First-principles data

[transition-state theory on HSE06-D3(BJ)//r2SCAN+rVV10] hydrogen-covered silicon (110) surface, reaction Si2H6(g) + H* → SiH3* + SiH4(g) (exchange with a surface group; the molecule's Si atom gives one of its own H atoms to the leaving group, and takes the surface's) at a surface Si atom, surface supercell of 1.25 nm² (remark: not checked against measurements): lg(r/s⁻¹) per free surface site, gas → TS, 1 Torr, 400 °C = -8.3, lg(r/s⁻¹) per free surface site, gas → TS, 1 Torr, 600 °C = -5.6, lg(r/s⁻¹) per free surface site, gas → TS, 1 Torr, 800 °C = -3.9, lg(r/s⁻¹) per free surface site, gas → TS, 1 Torr, 1000 °C = -2.7, log10 of the rate coefficient in s⁻¹ for crossing the barrier out of the adsorbed state at 400 °C = -0.9, log10 of the rate coefficient in s⁻¹ for crossing the barrier out of the adsorbed state at 600 °C = 2.1
[transition-state theory on rev-vdW-DF2//r2SCAN+rVV10] a-SiO2 slab with a surface OH concentration of 4.1 per nm², reaction O-H* + SiH2I2 → O-SiHI2* + H2 (first ligand exchange), simulation cell of area 1.45 nm² (remark: r2SCAN+rVV10 missed its lab check on barriers; a lower path may exist; one patch of a glass that a learned potential made): log_10 r for barrier crossing from the gas phase (r in s⁻¹ per unoccupied site, p = 1 Torr, T = 100 °C) = -7.6, log_10 r for barrier crossing from the gas phase (r in s⁻¹ per unoccupied site, p = 1 Torr, T = 200 °C) = -6.1, log_10 r for barrier crossing from the gas phase (r in s⁻¹ per unoccupied site, p = 1 Torr, T = 300 °C) = -5.1, log_10 r for barrier crossing from the gas phase (r in s⁻¹ per unoccupied site, p = 1 Torr, T = 400 °C) = -4.4, common logarithm of the rate coefficient in s⁻¹ for reaction from the adsorbed state at T = 100 °C = -4.7, common logarithm of the rate coefficient in s⁻¹ for reaction from the adsorbed state at T = 200 °C = -1.3